Calculated properties

Calculations on Ag3PS3 in C2/c with r2SCAN yield a formation enthalpy of -0.2 eV atom⁻¹.
With r2SCAN, we obtain for Al8Cr4Er in I4/mmm a formation enthalpy of -0.3 eV atom⁻¹.
With r²SCAN+U, we obtain for PuCoRbCl6 in P312 a formation enthalpy of -1.9 eV atom⁻¹.
Calculations on InRu2O6 in P-3m1 with r2SCAN yield a formation enthalpy of -1.2 eV atom⁻¹.
Calculations on MnZrB2O6 in R-3 with r²SCAN+U yield a formation enthalpy of -2.9 eV atom⁻¹.
Calculations on Co6GeB2 in Immm with r2SCAN yield a formation enthalpy of -0.1 eV atom⁻¹.
With r2SCAN, we obtain for RuTl2RbF8 in P2/m a formation enthalpy of -2.2 eV atom⁻¹.
Calculations on Sr12As6N in R-3 with r²SCAN+rVV10 yield a formation enthalpy of -1.1 eV atom⁻¹.
Calculations on Ca2KBr5 in Immm with r²SCAN+rVV10 yield a formation enthalpy of -2.2 eV atom⁻¹.
With r²SCAN+rVV10, we obtain for TiK2Br2Cl4 in I4/mmm a formation enthalpy of -2.0 eV atom⁻¹.
Calculations on ZrMnSrN3 in P21/m with r2SCAN yield a formation enthalpy of -1.2 eV atom⁻¹.
With r2SCAN, we obtain for La2ZrPt4Ge3 in P-4m2 a formation enthalpy of -1.1 eV atom⁻¹.